Calculated properties

DFT (r2SCAN) predicts that a dilute Yb solute in Ta (Im-3m) has a heat of solution of Yb on Ta's site of 2.22 eV, a heat of solution of Yb on Ta's site at saturation of 2.22 eV and a change of volume by one atom of Yb on Ta's site of 6.2 Å³.